Simulation summary

YTiAl (P4/nmm) / MACE-MPA-0 (machine-learned potential) / average volume per atom: 22.7 A^3/atom
ZrAs2O6F2 (P-3m1, #164) / r2SCAN+D3(BJ) / average volume per atom: 14.8 A^3/atom
AgAuCaLa (F-43m, #216) / r2SCAN+SOC / average volume per atom: 25.5 A^3/atom
Cu2SrSiS3Se (P1, #1) / PET-MAD-S 1.6 (machine-learned potential) / average volume per atom: 21.3 A^3/atom
Hf2GeS4Se2 (Cm, #8) / r2SCAN+rVV10 / mh* (harmonic average over directions): 0.362 mₑ
CsGeH3 (R3m) / r2SCAN / mh* (harmonic average over directions): 0.478 mₑ / shear modulus (VRH average): 3.49 GPa / Hill-averaged Young's modulus: 9.48 GPa / c11: 15.18 GPa / c12: 9.61 GPa
ordered In0.5Ga0.5S (P21/m, #11), biaxial ε∥ = +2.4%, (010) plane / r2SCAN / lowest zone-centre optic mode frequency (negative when imaginary): 35.90 cm-1
GaTaOCl4 (C2, #5) / r2SCAN+rVV10 / cell parameter a: 12.22 Å / unit-cell edge length b: 3.872 Å / lattice parameter c: 7.060 Å / ρ: 4.256 g/cm^3 / average nearest-neighbour interatomic distance: 2.302 Å / lattice parameter β (conventional cell): 107.4 deg